* Y3NiRh2Al3 (P-62m), (11-20) surface, no spin: DFT-PBEsol surface energy 1.54 J m-2
* MgBr2(0001)/Ag2GeS3(110) stack, coincidence cell 2: r2SCAN+rVV10 work of separation 0.161 J m-2, minimum distance across the interface d_min 3.54 Å, dipole potential step across the interface -0.0371 eV